Computed values

Task: estimate the HSE06+D3 result for orthorhombic InSmS3 in Pmc2_1.
Answer: atomic volume 22.3 Å3/atom

Q: What does DFT-HSE06 give for monoclinic GaHgCsTe3 in C2/c?
A: The theoretical direct band gap is 1.70 eV.

Q: What does DFT-r2SCAN give for a (0001)-oriented surface of rhombohedral La2Ca2Li12Te3 in R-3m?
A: The surface energy σ is 0.49 J m-2.

Q: What does DFT-r2SCAN give for orthorhombic GaInSrO4 in Pnma?
A: The electron Fröhlich coupling constant α is 1.30, the large-polaron binding energy E_p (electrons) is 89.9 meV, the large-polaron mass m_pol (electrons) is 0.360 m_e, the Fröhlich α_h is 4.72, the binding energy of the large hole polaron is 345.9 meV and the average energy of the polar LO modes is 68 meV.

Task: estimate the DFT-r2SCAN result for monoclinic ordered HgAs1.5P0.5 in Cm.
Answer: net magnetization 0.00 Bohr magnetons per atom

Task: estimate the r2SCAN+D4 result for the (10-14) surface of Ta2C in R-3m.
Answer: electron work function 4.09 eV

Task: estimate the DFT-r2SCAN result for rhombohedral Y13Li3O10N6 in R-3m.
Answer: atomic volume 13.5 Å3/atom

Task: estimate the DFT-r2SCAN result for Lu2MoO6 in P321.
Answer: shear modulus 51 GPa and modulus of elasticity in tension 135 GPa